First-principles data

tetragonal Ti₂SiC (P4/mmm, #123) by RPA@r²SCAN (remark: doubtful: the cell and its end members may not have kept one structure) => E_mix (ref. TiC and TiSi, both Fm3̄m) 443.7 meV atom⁻¹